Computed values

γ-InSe, carbon at the selenium position, site 3a, first coordination shell 3 × In, average site–In distance 2.65 Å; DD-RSH-CAM (remark: a further charge may be stable); highest stable charge 0.00 e; lowest stable charge -1 e